First-principles data

| crystal | symmetry | system | functional | remark | result | expt. |
|---|---|---|---|---|---|---|
| ordered CaCd₀.₅Zn₁.₅Te₃ | P3m1, trigonal | - | DFT (LDA) | - | formation enthalpy -0.69 eV per atom | - |
| Si₃C | Imm2, orthorhombic | - | GFN1-xTB (tight binding) | - | average DOS within approximately ±0.2 eV of the Fermi level 0.244 states/eV per atom | - |
| Be2Zn3S4Te | R3m | - | DFT (PBEsol) | without LO-TO splitting | highest Γ-point phonon frequency 620 cm⁻¹ | - |
| Y₆WO₁₂ | R-3, rhombohedral | +2.4% uniaxial strain along [0001] | DFT (r2SCAN) | - | E_strain 4.994 meV atom⁻¹; uniaxial stress (tension positive) 4.787 GPa | - |
| MgLaPd₂ | P4/mmm, tetragonal | - | DFT (PBEsol) | - | average Fermi velocity 5.207 10⁵ m/s; modulus of rigidity (Hill average) 24.29 GPa; Hill Young's modulus E_H 66.52 GPa; second-order elastic constant C11 96.70 GPa; second-order elastic constant C12 68.09 GPa; second-order elastic constant C13 75.12 GPa | - |
| Ga2N | R-3m | - | DFT (PBEsol) | - | average DOS within approximately ±0.2 eV of the Fermi level 0.191 states/eV per atom | - |
| Cs₂NaNbSe₄ | I-42m, tetragonal | - | DFT (PBEsol) | - | minimum optical phonon frequency ω_min at the Γ point (imaginary modes negative) 32.98 cm⁻¹; mean electronic dielectric constant ε_∞ 4.691; long-wavelength index of refraction (isotropic average) 2.166; birefringence n_∥ − n_⊥ relative to the optic axis -0.034 | - |
| Au₂In₅Sn₃ | P1, triclinic | - | DFT (r2SCAN) | - | Γ-point frequency of the computational cell's topmost phonon branch 138.9 cm⁻¹ | - |
| Ba₂AgCu | R3m, rhombohedral | - | MACE-MPA-0 (machine-learned potential) | - | second-order elastic constant C44 3.65 GPa; Poisson's ratio (Hill) 0.275; polycrystalline longitudinal elastic wave velocity v_l 2.134 km/s; transverse sound velocity v_t of the polycrystalline aggregate 1.190 km/s; elastic-constant Debye temperature T_D 114.7 K | - |
| ordered MgS₀.₂₅Se₀.₇₅ | Pm-3m, cubic | at 9 GPa | DFT (r2SCAN) | - | lattice constant a 5.216 Å; density 4.285 g/cm³; nearest-neighbor distance averaged over all atoms 2.608 Å; shortest bond length from S to its first coordination sphere 2.608 Å; maximum first-shell S–neighbour separation r_max 2.608 Å; ΔV/V_0 -9.877 % | - |
| GdCo₂Si₂ | P4/mmm, tetragonal | on the lattice of GdIr2Si2 | DFT (PBEsol) | - | net spin moment 0.11 μ_B/atom | - |
| ZrS₂ | Fd-3m, cubic | - | DFT (r2SCAN) | - | formation enthalpy -1.80 eV per atom | ZrS2 (P-3m1): formation enthalpy -135.3 kcal/mol (298 K) |
| ZrTiPt2Si2 | P-4m2 | -4.5% biaxial strain in the (001) plane, other dimensions held | hybrid DFT (HSE06) | - | theoretical min. direct gap 1.756 eV | - |
| ordered Zn₀.₅Cd₀.₅Br₂ | P222₁, orthorhombic | - | DD-RSH-CAM | - | theoretical min. direct gap 5.601 eV | - |
| Si₆CSn₂Ge₃ | C2, monoclinic | +1.6% biaxial strain in the (001) plane | DFT (r2SCAN) | - | minimum optical phonon frequency ω_min at the Γ point (imaginary modes negative) 82.19 cm⁻¹ | - |
| GdSnO | P4/nmm, tetragonal | - | PBEsol+SOC | - | average DOS within approximately ±0.2 eV of the Fermi level 0.227 states/eV per atom; largest atomic spin magnetic moment 6.723 μ_B; maximum absolute m_orb over all atomic sites 0.025 μ_B | - |
| ordered Cs₀.₅Rb₀.₂₅K₀.₂₅F | P2/m, monoclinic | - | DFT (PBEsol) | - | average volume per atom 23.3 A^3/atom | - |
| Ag₂ZnGa₂ | P-3m1, trigonal | - | HSE12s | - | minimum optical phonon frequency ω_min at the Γ point (imaginary modes negative) 41.45 cm⁻¹ | - |
| Sr2AlNbO6 | Fm-3m | +2% biaxial strain in the (111) plane | DFT (LDA) | - | theoretical min. direct gap 2.911 eV | - |
| Li₂Cu | P4/mmm, tetragonal | - | MACE-MPA-0 (machine-learned potential) | - | bulk modulus 28 GPa | - |
| RuAl₂ | I4/mmm, tetragonal | - | hybrid DFT (HSE06) | doubtful: it includes the strain energy of another functional's geometry | formation enthalpy -0.88 eV per atom | - |
| InAl₄P₃Bi₂ | R3m, rhombohedral | on the lattice of InAl4P3Sb2 | DFT (r2SCAN) | - | nearest-neighbor distance averaged over all atoms 2.431 Å; average distance from the Bi site to its 4 nearest neighbors 2.655 Å | - |
| Y₄Pt₃Pd | P4/mmm, tetragonal | - | rMS-RPBEl | - | formation enthalpy -1.12 eV per atom | - |
| ordered Ta₀.₅Nb₂.₅Si | P-4m2, tetragonal | - | PET-MAD-S 1.6 (machine-learned potential) | - | formation enthalpy -0.39 eV per atom | - |